First-principles data

PbBi (P4/mmm), biaxial ε_∥ = -3%, (110) plane | PW91 | electronic density of states near the Fermi level (within about 0.2 eV) 0.522 states/eV per atom | Fermi-surface average of v_F 10.69 10⁵ m/s
GeGa2Te4 (I-4m2) | DFT-PBEsol | mean atomic volume 26.9 Å³/atom